PBEsol predicts that MgCd2ZnS4 (P3m1) has a Debye temperature from elastic constants of 259.9 K.